* α-quartz SiO2(0001) with 9.7 geminal silanols per nm², etch step (*O)2SiF(OH) + HF(g) + H2O(g) → (*O)SiF2(OH) + *OH + H2O(g) (HF breaking the Si-O back bond, with H2O as the proton's relay), 1.44 nm² cell: HSE06-D3(BJ)//r2SCAN+rVV10 (remark: r2SCAN+rVV10 missed its lab check on barriers; a higher saddle may lie on the way; the saddle covers only a later part of the step; the saddle covers only part of the step) reverse activation barrier relative to the adsorbed products 0.66 eV
* O vacancy near the amorphous SiO2/amorphous InGaZnO4 interface, 3.1 Å into the amorphous InGaZnO4 from interface 2, total charge 0, reaction: the O vacancy + H2 → 2 H on its cations: r2SCAN+rVV10 (remark: one path at one site in one model; an end point may not be fully relaxed; more than one step, with one saddle converged; the path dips below its end; not checked against measurements) activation energy for the reverse reaction, Ea,r 1.04 eV
* (2×1)-reconstructed Si(100) surface with each dimer atom capped by a single Cl, etch step (*Si)2(*SiCl)SiCl + NH3(g) → (*Si)2(*SiCl)Si(NH2) + HCl(g) (NH3 replacing Cl), in-plane cell area of 1.18 nm²: HSE06-D3(BJ)//r2SCAN+rVV10 (remark: r2SCAN+rVV10 missed its lab check on barriers; a higher saddle may lie on the way; the saddle covers only a later part of the step; the saddle covers only part of the step) Ea,rev (from adsorbed products) 0.20 eV
* oxygen vacancy near the interface of a HfO2/SiO2 bilayer on (001)-oriented Si0.75Ge0.25 strained to the lattice parameter of Si, 2.6 Å into the amorphous SiO2 from interface 1, the upper (001) face of Si0.75Ge0.25 against SiO2, total charge 0, reaction: among the atoms of Si-Si + H2, a step that breaks H-H and forms Hf-O, Si-H and Si-H: HSE06 hybrid DFT (remark: one path at one site in one model; a more direct path may be much lower; not checked against measurements) activation energy for the reverse reaction, Ea,r 3.95 eV
* H-covered Si0.5Ge0.5(100) surface (2×1, 1 H on each dimer atom), etch step (*Ge)Si(OH)3 + H2O(g) → *GeH + Si(OH)4(g) (H2O breaking the last Si-Ge back bond; once the site has reacted with 2 H2O), four-coordinate Si site, Si-O = 1.63/1.64/1.64 Å and Si-Ge = 2.39 Å in the initial state, 2.39 Å bond dissociates, 1.22 nm² periodic cell: rev-vdW-DF2//r2SCAN+rVV10 (remark: r2SCAN+rVV10 missed its lab check on barriers; may include the relief of strain in an etched pit; one random arrangement of the alloy) Ea,rev (from adsorbed products) 1.77 eV
* near-interface O vacancy in Si4O5N2/Si(001), 0.3 Å into the amorphous Si4O5N2 from interface 1, total charge 0, reaction: Si-Si + H2O → Si-OH + H-Si: HSE06 hybrid DFT (remark: one path at one site in one model; an end point may not be fully relaxed; more than one step, with one saddle converged; the path dips below its end; not checked against measurements) activation energy for the reverse reaction, Ea,r 0.86 eV
* threefold-coordinated Si atom with one dangling bond and three O neighbours, near the interface between SiO2 and Si0.75Ge0.25(001) strained to the Si lattice, 3.6 Å into the amorphous SiO2 from interface 2, total charge 0, reaction: Si-H + H2O → Si-OH + H2: r2SCAN+rVV10 (remark: one path at one site in one model; the products have a lower arrangement; not checked against measurements) activation energy for the reverse reaction, Ea,r 2.00 eV, reaction energy -0.50 eV
* SiO2 on Si(001), Si dangling bond (backed by three Si, a model of the Pb1 centre) near the interface, 0.6 Å into the Si from interface 2, total charge 0, reaction: Si• + H2 → Si-H + H: r2SCAN meta-GGA (remark: one path at one site in one model; the end is hardly a minimum; the products have a lower arrangement; the same calculation in HSE06 missed its lab check) activation energy for the reverse reaction, Ea,r 0.01 eV, reaction energy 1.02 eV
* chlorinated α-Al2O3(0001), with 5.1 terminal Cl and 5.1 bridging OH per nm², etch step *AlCl + *OH + HF(g) + HF(g) → *AlCl-F + HF(g) + H2O(g) (HF turning OH into H2O, with a second HF as the proton's relay), 1.37 nm² cell: rev-vdW-DF2//r2SCAN+rVV10 (remark: not checked against measurements; the product is barely a minimum) Ea,rev (from adsorbed products) 0.02 eV
* Al(111) with 3.6 I/nm² on the terrace, etch step *AlI + *I → AlI2(g) (the Al is an adatom, and takes I from the terrace), cell area 1.10 nm²: r2SCAN+rVV10 (remark: not checked against measurements; another form of the site takes a further ligand with no barrier; other bonds change too; the saddle may be that of another motion) reverse activation barrier relative to the adsorbed products 0.31 eV
* Si dangling bond (three C back bonds) near the interface of SiO2 with the polar faces of 4H-SiC, 0.8 Å into the 4H-SiC from interface 1, the Si face, (0001), of 4H-SiC against SiO2, total charge 0, reaction: Si-Cl + H2O → Si-OH + HCl: r2SCAN+rVV10 (remark: one path at one site in one model; an end point may not be fully relaxed; the path dips below its end; not checked against measurements) activation energy for the reverse reaction, Ea,r 1.77 eV, reaction energy -0.28 eV
* β-Si3N4(0001) with 6.0 NH2 and 6.0 NH per nm², etch step (*N)SiF3 + NH3(g) → *NH + SiF3(NH2)(g) (NH3 breaking the last Si-N back bond; once the site has reacted with 2 HF), 1.50 nm² cell: ωB97M-V//r2SCAN+rVV10 (remark: r2SCAN+rVV10 missed its lab check on barriers; a higher saddle may lie on the way; the by-product is still bonded; the saddle covers only a later part of the step; the saddle covers only part of the step) reverse activation barrier relative to the adsorbed products 0.67 eV